Computed values

amorphous-phase Si3N4, reaction Si-N + NH3 → Si-NH2 + H-N of one molecule with one Si-N bond, lowest value found among bonds of this type by rev-vdW-DF2 on r²SCAN+rVV10 geometries (remark: barely checked against measurements; a learned potential made the glass; probably about 0.2 eV too low, to judge by coupled cluster on molecules; the attacked bond doesn't fully break) -> transition-state energy relative to the gas-phase molecule and pristine glass 0.63 eV
amorphous SiO2 with 4.1 OH per nm², reaction O-H* + MoO2Cl2 → O-MoO2Cl* + HCl at a full inhibitor layer of trimethoxy(phenyl)silane (bound by SiPh(OMe)3 + H* → SiC8H11O2* + CH4O; 2.1 per nm²), 1.45 nm² cell by r²SCAN+rVV10 (remark: not checked against measurements; one patch of a glass that a learned potential made; the slab has a lower form) -> apparent activation energy relative to the separated reactants -0.23 eV, activation barrier from the adsorbed state 0.50 eV, energy change of reaction from isolated reactants to adsorbed products -0.48 eV, reaction energy from the separated reactants to the separated products -0.19 eV
bare tungsten(110), reaction Si2Cl6 → Si(SiCl3)Cl2* + Cl* at a full inhibitor layer of (dimethylamino)trimethylsilane (bound by SiMe3(NMe2) → SiC5H14N* + ½ H2; 2.0 per nm²), less one molecule per cell,, 1.48 nm² periodic slab model by optB88-vdW//r²SCAN+rVV10 (remark: not checked against measurements; an unconfirmed saddle; other bonds change too) -> apparent activation energy relative to the separated reactants -3.81 eV, shift of the transition-state energy by the inhibitor, inhibited less uninhibited surface, each at its best site -3.23 eV
bare ruthenium(0001), reaction [C4H9S]* + Ru(cymene)(chd) → [C4H9S]Ru(cymene)* + chd (Ru(cymene)(chd) = (1,3-cyclohexadiene)(p-cymene)ruthenium) at a full inhibitor layer of butanethiol (bound by BuSH → C4H9S* + ½ H2; 5.7 per nm²), 1.57 nm² periodic slab model by optB88-vdW//r²SCAN+rVV10 (remark: not checked against measurements; from a constrained structure, not a true saddle) -> apparent activation energy relative to the separated reactants 7.35 eV, activation barrier from the adsorbed state 8.24 eV
a-Al2O3 slab with 7.2 surface OH per nm², reaction MoCl5 → MoCl4* + Cl* at a full inhibitor layer of butanoic acid (bound by nPrCOOH + OH* → C4H7O2* + H2O; 4.5 per nm²), 1.11 nm² periodic slab model by optB88-vdW//r²SCAN+rVV10 (remark: not checked against measurements; from a constrained structure, not a true saddle; one patch of a glass that a learned potential made; the slab has a lower form) -> apparent activation energy relative to the separated reactants 2.46 eV, activation barrier from the adsorbed state 3.22 eV, shift of the transition-state energy by the inhibitor, inhibited less uninhibited surface, each at its best site 4.04 eV